Simulation summary

Crystal & Case & Theory & Remark & Shortest adsorbate–surface Hf–Mo distance [Å] \\
\hline
Hf(NEtMe)4 adsorbed on bare β-Mo2N(001) & coverage 0.69 × 10¹⁴ cm⁻², molecular state & vdW-DF2 & the surface is metastable, as it has a lower form & 3.09 \\
Hf(OMe)4 adsorbed on bare Mo(110) & coverage 0.89 × 10¹⁴ cm⁻², molecular state & vdW-DF2 & - & 2.87 \\